Computed values

Q: What does PBEsol ΔSCF on r2SCAN+rVV10 geometries give for a C atom (bonded to O and 2 C, and to O of the surface) of intact adsorbed hexafluoroacetylacetone (enol) on hydroxylated h-La2O3(0001) with 10.0 OH nm⁻² (coverage 0.83 per nm²) (remark: its lab check passed, but had no case like this; one of several forms of this termination; the surface is metastable, as it has a lower form; a bond of the surface opens; a little less sure, as it converged slowly)?
A: The binding energy Eb of the carbon 1s level with respect to the vacuum level of the surface without adsorbates (calibrated to one measured line) is 291.94 eV.

Q: What does r2SCAN+rVV10//rev-vdW-DF2 give for the dissociation of adsorbed SiH2Cl2 into adsorbed SiH2Cl and Cl on Br-covered, Si-terminated tetragonal WSi2(112) (6.4 Br nm⁻²) (1.24 nm² cell) (remark: the same calculation in rev-vdW-DF2 missed its lab check on clean surfaces' barriers; the surface itself rearranges; the layer rearranges into a higher form than its reference, and a lower one may exist; the layer has a lower arrangement that the search missed)?
A: The reverse reaction barrier with respect to separately adsorbed products is 2.05 eV.

Task: estimate the HSE result for Li_Al in α-aluminum(III) oxide (space group R-3c) (net spin 0 μB at charge 0 and 1 μB at charge -1) (remark: one vibration describes it poorly; such values missed their lab check).
Answer: ħω_eff, charge state q = 0, along the 0/-1 configuration coordinate 109 meV, SHR in charge state -1, from the geometry of charge state 0 100 and ħω_eff, charge state q = -1, along the 0/-1 configuration coordinate 51 meV

Q: What does r2SCAN-D4/SMD//B3LYP-D4 give for the aqueous cleavage of the Si-Si bond of SiH(SiH3)F-SiH3 (a cluster model of silicon) by acid hydrolysis with H3O⁺ (3 further explicit waters, etchant at 1 mol/L, associative path) (remark: this method missed its lab check; probably too high, as the hydronium must stay beside the bond)?
A: The Gibbs free energy of the reactant complex relative to the separated reactants at 25 °C is 37.1 kJ/mol, the Gibbs free energy change for forming the intermediate adduct from the separated reactants at 25 °C is 63.4 kJ/mol, the Gibbs free energy change from the separate reactants to transition state 2 (Si–Si bond rupture with 2 H transfers) at 25 °C is 150.2 kJ/mol and the product-complex free energy at 25 °C, referenced to the free reactants is -51.7 kJ/mol.

Q: What does rev-vdW-DF2 give for CH3CH2OH* → CH2CH2OH* + H* on Ru(0001) already carrying 9.8 × 10¹⁴ CO/cm² (1.02 nm² cell)?
A: The length of the breaking C-H bond in the transition state is 1.50 angstrom, the abs(ν_imag) at the TS, rigid slab is 855 cm-1, the net Bader charge of the adsorbate at the transition state is 0.09 e and the ZPE correction to Ea,fwd is -0.17 eV.

Task: estimate the (RPA+rSE)@PBEsol//r2SCAN+rVV10 result for the reaction H2O(g) → O(surface) + H2(g) on O-covered GaAs(110) at a coverage of 26.6 O atoms/nm², starting from the clean surface (1.35 nm² cell) (remark: r2SCAN+rVV10 missed its lab check on metals; a rebuilt layer, which a real surface needn't reach).
Answer: ΔEr averaged over coverage from 0 to this value -0.28 eV

Task: estimate the HSE06 on r2SCAN geometries result for an In atom (bonded to 6 O; to 5 O without the defect; 3.77 Å from the defect) at an O vacancy with one H 4.2 Å away (charge -1; as H on metal; the missing O was bonded to 2 In, 1 Ga and 1 Zn; the metals nearest to the vacant site are In at 1.6 Å, In at 2.0 Å, Zn at 2.2 Å, Ga at 3.3 Å and Ga at 3.4 Å) in amorphous InGaZnO4 (remark: such values missed their lab check, which had only other elements; a learned potential made the glass; metals trap two of the electrons, and in HSE06 such forms are almost never as stable as charge +1).
Answer: ¹¹⁵In quadrupolar coupling constant C_Q 288 MHz

Q: What does r²SCAN give for an O atom (bonded to 3 Ga; to 2 Ga and 1 Zn without the defect; 3.24 Å from the defect) at an O vacancy (charge +2; the missing O was bonded to 3 Ga; nearest metals Ga at 2.1 Å, Ga at 2.6 Å, Ga at 2.7 Å, Ga at 2.9 Å and Ga at 3.8 Å) in amorphous oxide of Ga and Zn in the atomic ratio 5:1 (remark: such values missed their lab check; a learned potential made the glass; includes a lasting rearrangement of the glass)?
A: The nuclear quadrupole coupling constant C_Q of ¹⁷O is 6.08 MHz and the electric field gradient asymmetry parameter is 0.04.

Task: estimate the optB88-vdW//rev-vdW-DF2 result for the reaction HF* → F* + H* on Ru/Si-terminated CsCl-type RuSi(110) precovered with 14.4 F per nm² (0.97 nm² cell) (remark: the same calculation in rev-vdW-DF2 missed its lab check on clean surfaces' barriers; the layer has a lower arrangement that the search missed; the surface itself rearranges; counts from the reactant's rearranged layer; the search may have missed a lower arrangement of the layer; may include a further rebuilding of the surface; the layer is metastable; it binds differently on the clean surface).
Answer: transition-state destabilisation relative to the clean surface, both energies referenced to the gas (positive = less stable) 0.90 eV

Task: estimate the transition-state theory on RPBE//r2SCAN+rVV10 result for the reaction O-H* + InCp → O-In* + CpH (first ligand exchange) on (-111) surface of monoclinic HfO2, hydroxylated with 2.3 terminal and 2.3 bridging OH per nm² (1.31 nm² cell) (remark: r2SCAN+rVV10 missed its lab check on barriers; other bonds change too).
Answer: log10 of the barrier-crossing rate in s⁻¹ per vacant site from the gas phase at 100 °C and 1 Torr -12.5, log10 of the barrier-crossing rate in s⁻¹ per vacant site from the gas phase at 200 °C and 1 Torr -9.4, log10 of the barrier-crossing rate in s⁻¹ per vacant site from the gas phase at 300 °C and 1 Torr -7.4 and log10 of the barrier-crossing rate in s⁻¹ per vacant site from the gas phase at 400 °C and 1 Torr -6.0

Task: estimate the RPA@PBEsol//r2SCAN+rVV10 result for the reaction H(surface) + HBr(g) → Br(surface) + H2(g) on Ge(100)-(2×1):H (one H on each dimer atom) with 3.1 H per nm² replaced by Br (1.28 nm² cell) (remark: r2SCAN+rVV10 missed its lab check on metals).
Answer: ΔEr averaged over coverage from 0 to this value -0.86 eV

Q: What does HISS give for an N dangling bond (backed by two Si) with S in place of the N near the interface of Si3N4 on the polar faces of GaN (2.7 Å into the amorphous Si3N4 from interface 1, the Ga face, (0001), of GaN against Si3N4) (remark: one site in one model; not checked against measurements)?
A: The passivation reaction energy (negative if exothermic) exchanging atoms with orthorhombic S8 and N2 molecules (Fermi level at mid-gap of GaN) is 0.36 eV.

Q: What does HSE06 on r2SCAN geometries give for an O atom (neighbours Zn at 1.98 Å (which has 4 O), Zn at 2.08 Å (4 O), In at 2.14 Å (3 O), In at 2.21 Å (6 O); 3.0 Å from the defect) at an O vacancy holding one H (charge 0; as H on metal; the missing O was bonded to 2 In and 1 Ga; nearest metals Ga at 1.8 Å, In at 2.4 Å, In at 2.5 Å, Ga at 3.1 Å and Zn at 3.2 Å) in amorphous In-Ga-Zn oxide (In:Ga:Zn = 3:1:2) (remark: a learned potential made the glass; it may ionize in a larger cell; this form is never the stable one in HSE06)?
A: The atomic s spin population ρs in the PAW sphere is 0.005 electrons and the p component of the local spin magnetization in the PAW sphere is 0.045 electrons.

Q: What does PBE0-D3(BJ) on r2SCAN+rVV10 geometries give for the reaction Na-O + H2 → Na-H + H-O of one molecule with one Na-O bond in a-Na2Si2O5 (at one 2.24 Å bond picked as typical, with the attacked Na bonded to 5 O, and the leaving O to 1 Si and 3 Na at angles of 86°, 116° and 120° to the bond) (remark: not checked against measurements; a learned potential made the glass; other bonds change too; the search is unsure in glasses with a metal; includes a lasting rearrangement of the glass)?
A: The ΔE(free molecule + empty glass → pre-reaction complex) is 0.79 eV.

Task: estimate the r²SCAN result for an O atom (of a hydroxyl; neighbours In at 2.15 Å (which has 5 O), In at 2.34 Å (6 O), In at 2.37 Å (6 O); H at 0.975 Å; 0.98 Å from the defect) at interstitial H (charge -1; as a hydroxyl; nearest metals In at 2.5 Å, In at 2.5 Å, In at 2.8 Å, In at 3.0 Å and In at 3.3 Å) in amorphous In-Ga oxide (In:Ga = 3:1) (remark: such values missed their lab check; a learned potential made the glass; it may ionize in a larger cell; metals trap two of the electrons, and in HSE06 such forms are almost never as stable as charge +1; includes a lasting rearrangement of the glass).
Answer: nuclear quadrupole coupling constant C_Q of ¹⁷O -5.64 MHz and electric field gradient asymmetry parameter 0.40

Q: What does r²SCAN give for the MnP-type PtSi(010) / NaCl-type TiN(111) (7 atomic planes, N-terminated) / MnP-type PtSi(010) junction (listed from the bottom up, matched at 3:13:3 surface cells, strained by up to 2.8%, each crystal's close-packed rows turned from the last one's by 1° then 1°) (remark: this method missed its lab check; an idealized interface; a lower structure may exist)?
A: The interfacial work of adhesion between the TiN and the underlying PtSi is 2.22 J m-2.